Computed values

Within r2SCAN meta-GGA, AlPt7 (space group No. 225) is found to have a magnetic moment of 0.00 μB per atom. Within r2SCAN meta-GGA, the (10-12) surface of LaTaSi3 (space group P63/mmc) is found to have a work function of 4.00 eV. Within r2SCAN meta-GGA, La4GeTe3 (space group No. 65) is found to have a density of 6.23 g/cm³, an energy above competing phases of 2 meV/atom, a cohesive energy of 5.01 eV/atom and a states at Fermi level of 0.43 per eV per atom. Within r2SCAN meta-GGA, the Hf4UN5(01-12) surface (space group No. 166) is found to have a work function of 4.17 eV. Within RPBE, the (103) surface of BaMg2In2 (space group I4/mmm) is found to have an adsorption energy of H by RPBE of 0.03 eV. Within r2SCAN+U, the Mn2Li2Si2O7(100) surface (space group No. 40) is found to have an ionization energy of 4.85 eV. Within r2SCAN meta-GGA, a neutral O-site vacancy in Zn2SiO4 phase III is found to have a change of the net moment by a vacancy of 0.00 μB. Au5Pd4 (space group No. 139) was studied in r2SCAN meta-GGA, where its formation energy equals -0.10 eV per atom. the PdSr2Na(20-1) surface (space group No. 12) was studied in r2SCAN meta-GGA, where its surface energy equals 0.33 J/m². Within RPBE, the Cd3Sr5(001) surface (space group No. 140) is found to have an adsorption energy of H by RPBE of -0.39 eV. CuPt-ordered Ga0.5Al0.5As (space group No. 160) (temperature: 300, doping: 20) was studied in r2SCAN with spin-orbit coupling, where its conductivity mass with 10²⁰ electrons per cm³ at 300 K equals 0.22 mₑ, its peak power factor with electrons at 300 K for 10 fs equals 1.2 μW/(cm K²), its peak power factor with electrons at 300 K for 10 fs along the best axis equals 1.5 μW/(cm K²), its conductivity mass with 10²⁰ holes per cm³ at 300 K equals 0.53 mₑ, its peak power factor with holes at 300 K for 10 fs equals 7.5 μW/(cm K²) and its peak power factor with holes at 300 K for 10 fs along the best axis equals 7.6 μW/(cm K²). Within r2SCAN+U, β-LiVO5As is found to have a shear modulus of 49 GPa and a Young's modulus of 126 GPa. Within r2SCAN meta-GGA, the ordered Cd0.5Zn0.5GeAs2(110) surface (space group No. 82) is found to have a surface energy of 0.63 J/m². Within a learned potential, in random cells that it relaxed and DFT didn't, Sc4SbTe3 (space group No. 194) (pair: Sb Te) is found to have an ordering energy by a learned potential, in cells that it relaxed and DFT didn't of 9 meV per atom. the ReNb8(110) surface (space group No. 139) was studied in r2SCAN meta-GGA, where its surface energy equals 2.31 J/m². Within r2SCAN meta-GGA, the AgSi15B8P8(11-2) surface (space group No. 5) is found to have a surface energy of 1.48 J/m². raspite (WPbO4) was studied in r2SCAN+rVV10, where its shear modulus equals 31 GPa and its Young's modulus equals 80 GPa. Within r2SCAN+rVV10, AlZn3CuS5 (space group No. 1) is found to have a density of 3.92 g/cm³, an energy above competing phases of 10 meV/atom and a cohesive energy of 3.79 eV/atom. Cd15Mg8SiS24 (space group No. 1) was studied in r2SCANh, where its formation energy equals -1.06 eV per atom. Within r2SCAN meta-GGA, the AlInTe3(11-1) surface (space group No. 9) is found to have a surface energy of 0.41 J/m². Within r2SCAN meta-GGA, the GaFeMn4(11-2) surface (space group No. 12) (slab: large) is found to have an adsorption energy of C by r2SCAN of 1.77 eV, an adsorption energy of O by r2SCAN of -1.37 eV and an adsorption energy of C less that of O by r2SCAN of 3.14 eV. Within the RPA on parting layers (on PBEsol's orbitals, with r2SCAN+rVV10's spacing and relaxation), ordered Bi2Te2.5S0.5 (space group No. 8) is found to have an exfoliation energy by the RPA of 16.5 meV/Å². the YSb3Se6(10-2) surface (space group No. 11) was studied in r2SCAN+rVV10, where its surface energy equals 0.28 J/m². the GaNi4Ge3(100) surface (space group No. 8) (nonmagnetic calculation) was studied in r2SCAN meta-GGA, where its surface energy equals 1.26 J/m².